Simulation summary

| Formula | Space group | System | Theory | Result |
|---|---|---|---|---|
| NbTaMo2 | Fm-3m | - | SevenNet-0 (machine-learned potential) | mean atomic volume 17.0 Å³ per atom |
| Nb2CN | P4/nmm | -0.8% [001] uniaxial strain | PET-OMAD-S (machine-learned potential) | mean atomic volume 10.8 Å³ per atom |
| LaTi2TaO8 | I-4m2 | - | DFT-PBEsol | hole effective mass mh* harmonically averaged over directions 1.253 m_e |
| YGa2N3 | P-3m1 | - | DFT-PBE | elastic stiffness constant C13 81.10 GPa; elastic stiffness constant C33 366.4 GPa; elastic stiffness constant C44 73.96 GPa; Voigt-Reuss-Hill Poisson ratio ν_VRH 0.317; longitudinal wave speed cL in a polycrystal 6.461 km s⁻¹; vt (polycrystal) 3.346 km s⁻¹ |